First-principles data

nickel selenate (NiSeO4) [#63]; Boltzmann equation in the hybrid HSE06; relative coherence contribution to the lattice thermal conductivity at 300 K (HSE06): 3.07 %; mean fractional phonon linewidth ⟨Γ/ω⟩ at T = 300 K from HSE06: 1.9 %
Ac3AlSe6 [Cmc21]; r2SCAN+rVV10; ρ: 6.17 g/cm3; signed distance to the hull of all other phases (positive above): 27 meV atom⁻¹; E_coh: 5.18 eV per atom